DFT results

Zr2Hf2N3 in P-1, oxygen incorporated on the nitrogen sublattice (ON) (next to 2 Hf and 4 Zr), 1 of 12 replaced by MACE-MPA-0 (machine-learned potential) → substitution energy E_sub -1.5 eV
Hg2CdSe2Te in Cm, sulfur incorporated on the tellurium sublattice (STe), 1 of 6 replaced by GGA-PBEsol (remark: doubtful: it includes the strain energy of another functional's geometry) → substitution energy E_sub -0.2 eV
Cu2MgSiSe4 in Pmn2_1, beryllium incorporated on the copper sublattice (BeCu), 1 of 8 replaced by SevenNet-0+D3(BJ) (machine-learned potential) → substitution energy E_sub -0.7 eV
CdAs2 in I4122, Bi substituting for Cd, 1 in 8 by r²SCAN+rVV10 → substitution energy E_sub 1.6 eV
cubic spinel Ga2ZnO4, sodium incorporated on the zinc sublattice (NaZn), 1 of 8 replaced by HSE06 (remark: doubtful: it includes the strain energy of another functional's geometry) → substitution energy E_sub 3.3 eV
InRh4NbMg2 in P4/mmm, germanium incorporated on the indium sublattice (GeIn), 1 of 4 replaced by HSE06 → substitution energy E_sub 0.1 eV
Zn3CdS2Te2 in P3m1, selenium incorporated on the tellurium sublattice (SeTe) (site 1 of 2), 1 of 8 replaced by vdW-DF3-opt1 (remark: doubtful: it includes the strain energy of another functional's geometry) → substitution energy E_sub -0.6 eV
Ga2SSeTe in Cc, bromine incorporated on the selenium sublattice (BrSe), 1 of 6 replaced by SCAN+rVV10 (remark: doubtful: it includes the strain energy of another functional's geometry) → substitution energy E_sub 1.2 eV